Formula & Space group & Method & Result \\
\hline
tetragonal UNi$_{4}$B$_{2}$ & #136 & DFT (r2SCAN) & maximum magnetic moment on an individual atom 1.18 μB; μ_0M_s 0.26 T; magnitude of the spin polarisation of the Fermi-level density of states 10 %; magnetic energy difference ΔE = E$_{other}$ − E$_{FM}$ (lowest-energy other order) 11 meV per magnetic atom \\
rhombohedral MnRuF$_{6}$ & #148 & DFT (r2SCAN) & maximum magnetic moment on an individual atom 4.02 μB; μ_0M_s 0.00 T \\
MnNi2Pd & P4/mmm & DFT (r2SCAN) & maximum magnetic moment on an individual atom 3.79 μB; μ_0M_s 1.28 T; magnitude of the spin polarisation of the Fermi-level density of states 40 %; magnetic energy difference ΔE = E$_{other}$ − E$_{FM}$ (lowest-energy other order) 111.1 meV per magnetic atom \\
monoclinic CoVO$_{3}$ & #9 & r2SCAN+U & maximum magnetic moment on an individual atom 2.54 μB; μ_0M_s 0.00 T; magnetic energy difference ΔE = E$_{other}$ − E$_{FM}$ (lowest-energy other order) -13 meV per magnetic atom \\
rhombohedral Sr$_{2}$Co$_{17}$ & #166 & DFT (PBE) & maximum magnetic moment on an individual atom 1.78 μB; μ_0M_s 1.26 T; magnitude of the spin polarisation of the Fermi-level density of states 70 %; magnetic energy difference ΔE = E$_{other}$ − E$_{FM}$ (lowest-energy other order) 272 meV per magnetic atom \\
hexagonal GdZnSi & #187 & DFT (r2SCAN) & maximum magnetic moment on an individual atom 7.18 μB; μ_0M_s 1.43 T; magnitude of the spin polarisation of the Fermi-level density of states 16 %; magnetic energy difference ΔE = E$_{other}$ − E$_{FM}$ (lowest-energy other order) 5 meV per magnetic atom \\
orthorhombic Cs$_{2}$FeO(PO$_{4}$) & #31 & r2SCAN+U & maximum magnetic moment on an individual atom 3.67 μB; μ_0M_s 0.00 T; magnetic energy difference ΔE = E$_{other}$ − E$_{FM}$ (lowest-energy other order) -222 meV per magnetic atom \\
EuNb2Si2C & P4/mmm & DFT (r2SCAN) & maximum magnetic moment on an individual atom 6.63 μB; μ_0M_s 0.74 T; magnitude of the spin polarisation of the Fermi-level density of states 43 %; magnetic energy difference ΔE = E$_{other}$ − E$_{FM}$ (lowest-energy other order) 8 meV per magnetic atom \\